Simulation summary

In₂ZrSc in #123; r2SCAN; Fermi-level DOS projected onto Sc 3d orbitals (per eV per Sc atom): 0.77; Fermi-level DOS projected onto Zr 4d orbitals (per eV per Zr atom): 0.97; Fermi-level DOS projected onto In 5s orbitals (per eV per In atom): 0.022; Fermi-level DOS projected onto In 5p orbitals (per eV per In atom): 0.18
AgHf₂P₃O₁₂ in #167; HSE06; calculated VBM–CBM gap: 5.8 eV